{"formula": "InY3Mg2(11-20) slab", "sg": "P-3m1, No. 164", "case": "film 10.6 angstroms in thickness", "xc": "optB86b-vdW", "remark": "doubtful: it includes the strain energy of another functional's geometry", "surface energy [J/m2]": 1.14}
{"formula": "Cs2KNiF6", "sg": "Fm-3m", "case": "(110) surface, 6.3 Å film", "xc": "GGA-PBEsol", "surface energy [J/m2]": 0.30}
{"formula": "ordered InP0.2As0.8(100) slab", "sg": "I4/mmm, No. 139", "case": "film 4.0 angstroms in thickness", "xc": "PET-MAD-S 1.6 (machine-learned potential)", "surface energy [J/m2]": 0.45}
{"formula": "AgNi2La2(101) slab", "sg": "P4/mbm, No. 127", "case": "film 6.8 angstroms in thickness", "xc": "r²SCAN", "surface energy [J/m2]": 1.08}
{"formula": "Ag2GeTe3(110) slab", "sg": "Cmc2_1, No. 36", "case": "film 6.6 angstroms in thickness", "xc": "HISS", "remark": "doubtful: it includes the strain energy of another functional's geometry", "surface energy [J/m2]": 0.23}
{"formula": "VCrCsCl6(11-20) slab", "sg": "P312, No. 149", "case": "film 9.3 angstroms in thickness", "xc": "r²SCAN", "surface energy [J/m2]": 0.31}
{"formula": "SnRaLi2Se4(100) slab", "sg": "I-42m, No. 121", "case": "film 7.1 angstroms in thickness", "xc": "HSE06", "surface energy [J/m2]": 0.31}
{"formula": "NiBa2P(11-20) slab", "sg": "R3m, No. 160", "case": "film 4.1 angstroms in thickness", "xc": "HSE06", "remark": "doubtful: it includes the strain energy of another functional's geometry", "surface energy [J/m2]": 0.45}
{"formula": "CsIBr2(10-10) slab", "sg": "R-3m, No. 166", "case": "film 7.4 angstroms in thickness", "xc": "GGA-PBEsol", "surface energy [J/m2]": 0.10}
{"formula": "AlCoTi(10-10) slab", "sg": "P6_3/mmc, No. 194", "case": "film 10.8 angstroms in thickness", "xc": "GGA-PBEsol", "surface energy [J/m2]": 2.55}
{"formula": "In4Ni4Ca3(001) slab", "sg": "I-43m, No. 217", "case": "film 7.7 angstroms in thickness", "xc": "r²SCAN", "surface energy [J/m2]": 1.19}
{"formula": "CuZnTe2", "sg": "P3m1", "case": "(11-20) surface, 8.3 Å film", "xc": "r²SCAN+rVV10", "remark": "doubtful: it includes the strain energy of another functional's geometry", "surface energy [J/m2]": 0.48}
{"formula": "SrSeO3(001) slab", "sg": "P2_1/m, No. 11", "case": "film 12.5 angstroms in thickness", "xc": "GGA-PBEsol", "surface energy [J/m2]": 0.29}
{"formula": "Cs2LiIrBr6", "sg": "P-3m1", "case": "(11-20) surface, 11.2 Å film", "xc": "PET-OMAD-S (machine-learned potential)", "surface energy [J/m2]": 0.14}
{"formula": "SrO3(100) slab", "sg": "Aea2, No. 41", "case": "film 17.6 angstroms in thickness", "xc": "MACE-MPA-0+D3(BJ) (machine-learned potential)", "surface energy [J/m2]": 0.58}
{"formula": "Cd5SSe3Te(11-20) slab", "sg": "R3m, No. 160", "case": "film 8.6 angstroms in thickness", "xc": "PBEsol+D3", "remark": "doubtful: it includes the strain energy of another functional's geometry", "surface energy [J/m2]": 0.49}
{"formula": "InTi2Hf3(010) slab", "sg": "Cmmm, No. 65", "case": "film 6.6 angstroms in thickness", "xc": "r²SCAN+SOC", "remark": "doubtful: it includes the strain energy of another functional's geometry", "surface energy [J/m2]": 2.19}
{"formula": "ordered CdS0.6Te0.4(100) slab", "sg": "Imm2, No. 44", "case": "film 8.6 angstroms in thickness", "xc": "GGA-PBEsol", "surface energy [J/m2]": 0.31}
{"formula": "CuPt2Co(100) slab", "sg": "I4/mmm, No. 139", "case": "film 5.7 angstroms in thickness", "xc": "vdW-DF-C09", "remark": "doubtful: it includes the strain energy of another functional's geometry", "surface energy [J/m2]": 2.79}
{"formula": "SnZrHf(10-10) slab", "sg": "P-62m, No. 189", "case": "film 13.3 angstroms in thickness", "xc": "r²SCAN+SOC", "remark": "doubtful: it includes the strain energy of another functional's geometry", "surface energy [J/m2]": 1.91}
{"formula": "OsMgO4(010) slab", "sg": "Cmmm, No. 65", "case": "film 13.0 angstroms in thickness", "xc": "HSE06", "remark": "doubtful: it includes the strain energy of another functional's geometry", "surface energy [J/m2]": 0.73}
{"formula": "Zn2Pd3Pt2(100) slab", "sg": "C2/m, No. 12", "case": "film 8.7 angstroms in thickness", "xc": "MACE-MPA-0 (machine-learned potential)", "surface energy [J/m2]": 1.54}
{"formula": "Au6CuIn2", "sg": "P42/mnm", "case": "(001) surface, 8.0 Å film", "xc": "HISS", "remark": "doubtful: it includes the strain energy of another functional's geometry", "surface energy [J/m2]": 1.07}
{"formula": "In2Mg4N(110) slab", "sg": "I4_1/amd, No. 141", "case": "film 4.6 angstroms in thickness", "xc": "HISS", "remark": "doubtful: it includes the strain energy of another functional's geometry", "surface energy [J/m2]": 0.97}